With r²SCAN+rVV10, we obtain for the band of the antisymmetric deformation of CH3 bonded to N (4 modes per cell) at the reacting site after the step N-Hf(NH2)(NMe2)2* + NH3 → N-Hf(NH2)2(NMe2)* + HNMe2 (earlier: Hf(NMe2)4 binds at N-H and loses NMe2 as HNMe2, then NH3 replaces the grafted group's NMe2 with NH2, releasing HNMe2) on β-phase Si3N4 (0001) surface with areal densities of 6.0 NH2/nm² and 6.0 NH/nm² (1.5 nm² cell) (remark: such values missed their lab check in r2SCAN+rVV10; the product may have lower forms) a harmonic band position averaged over modes with intensities as weights of 1471 cm⁻¹ and a harmonic frequency with H replaced by D of 1060 cm⁻¹. Calculations on the band of the symmetric Mo-O stretch of O bonded to Mo and Ru (one mode per cell) at the reacting site before the step MoO2Cl* → MoO2* + Cl* (earlier: MoO2Cl2 dissociates at its bond to Cl) on clean Ru(0001) (1.0 nm² cell) with r²SCAN+rVV10 (remark: such values missed their lab check in r2SCAN+rVV10) yield a vibrational frequency in the harmonic approximation of 787 cm⁻¹. With PBEsol, we obtain for the band of the bend of OH bonded to Hf and Zr (mixed with the Hf-O stretch of O bonded to Hf and Zr; bend of OH bonded to Zr; the 2nd highest in wavenumber of 3 such; one mode per cell) at the reacting site after the step O-HfCl3* + H2O → O-HfCl2(OH)* + HCl (earlier: HfCl4 binds at O-H and loses Cl as HCl) on ZrO2(-111) (monoclinic, hydroxylated, 4.5 bridging OH/nm²) (1.3 nm² cell) (remark: such values missed their lab check in r2SCAN+rVV10; the product may have lower forms) a vibrational frequency in the harmonic approximation of 722 cm⁻¹. With rev-vdW-DF2, we obtain for the band of the wag of CH2 bonded to C and Zn (mixed with the rock of CH3 bonded to C; one mode per cell) at the reacting site after the step O-SiMe3* + ZnEt2 → O-ZnEt* + SiMe3Et (earlier: SiMe3(NMe2) binds at O-H and loses NMe2 as HNMe2) on α-cristobalite SiO2(101) with a single-silanol density of 4.9 nm⁻² (1.6 nm² cell) (remark: such values missed their lab check in r2SCAN+rVV10; the product may have lower forms) a vibrational frequency in the harmonic approximation of 1178 cm⁻¹. Calculations on the band of the antisymmetric Si-Cl stretch of Cl bonded to Si (2 modes per cell) at the reacting site after the step SiCl4(g) → SiCl3* + Cl* (at two bonded surface atoms (bare Si and bare Si)) on H-terminated Si(110) (apart from the reaction site) (1.3 nm² cell) with r²SCAN+rVV10 (remark: the product may have lower forms) yield a harmonic band position averaged over modes with intensities as weights of 564 cm⁻¹ and a harmonic frequency with H replaced by D of 564 cm⁻¹. Calculations on the Y_Hf-B_Si associate in HfSiO4 (hafnium silicate) (space group #141) (charge 0, Cs symmetry, local vibrational mode: the 3rd highest of 3, in a phonon gap) with r²SCAN (remark: its lab check passed, but had no case like this) yield a vibrational frequency in the harmonic approximation of 791 cm⁻¹ and a harmonic vibrational frequency with the defect's ¹¹B replaced by ¹⁰B of 799 cm⁻¹. Calculations on the band of the bend of OH bonded to Ga and In (the 2nd highest in wavenumber of 4 such; one mode per cell) at the reacting site before the step O-H* + O-AlCl2* → (O)2AlCl* + HCl (earlier: AlCl3 monomer binds at O-H and loses Cl as HCl) on amorphous InGaZnO4 with 6.9 OH per nm² (1.2 nm² cell) with r²SCAN+rVV10 (remark: such values missed their lab check in r2SCAN+rVV10; one small patch, and a learned potential made the glass; other bonds also changed, which the equation doesn't show) yield a vibrational frequency in the harmonic approximation of 972 cm⁻¹ and a harmonic frequency with H replaced by D of 735 cm⁻¹. Calculations on the P_N-Be_Ga associate in GaN (gallium nitride) (charge 0, Cs symmetry, local vibrational mode: the 2nd highest of 6, mostly of atoms other than the defect's Be, in a phonon gap) with HSE06 at r²SCAN's lattice (remark: its lab check passed, but had no case like this) yield a vibrational frequency in the harmonic approximation of 448 cm⁻¹. With rev-vdW-DF2, we obtain for the band of the C-H stretch of CH2 bonded to C and N (the higher in wavenumber of 2 such; 2 modes per cell) at the reacting site after the step Si-H* + Hf(NEtMe)4 → Si-Hf(NEtMe)3* + HNEtMe on hydrogen-covered (100) face of Si0.5Ge0.5 (2×1 phase, one H bound to each dimer atom) (1.2 nm² cell) (remark: one random arrangement of the alloy; the product may have lower forms) a harmonic band position averaged over modes with intensities as weights of 2952 cm⁻¹. Calculations on the band of the bend of OH bonded to three Al (mixed with the antisymmetric Al-O stretch of OH bonded to three Al; the lower in wavenumber of 2 such; 7 modes per cell) on chlorinated α-Al2O3(0001), with 5.1 terminal Cl and 5.1 bridging OH per nm² (1.4 nm² cell) with rev-vdW-DF2 (remark: such values missed their lab check in r2SCAN+rVV10; less sure, as it couples to atoms that were held) yield a harmonic band position averaged over modes with intensities as weights of 676 cm⁻¹. With r²SCAN+rVV10, we obtain for the band of the scissor of CH2 bonded to C and S (one mode per cell) at the reacting site after the step EtSH → SEt* + H* (EtSH dissociates at a bond to H) on clean W(110) (1.1 nm² cell) (remark: such values missed their lab check in r2SCAN+rVV10; the product may have lower forms) a vibrational frequency in the harmonic approximation of 1444 cm⁻¹. With RPBE at r²SCAN's lattice, we obtain for C on O's site in HfO2 (space group Pca21) (charge +2, at a 4-fold site of O, C1 symmetry, local vibrational mode: the highest of 2, mainly a stretch of O-C) (remark: its lab check passed, but had no case like this) a vibrational frequency in the harmonic approximation of 852 cm⁻¹.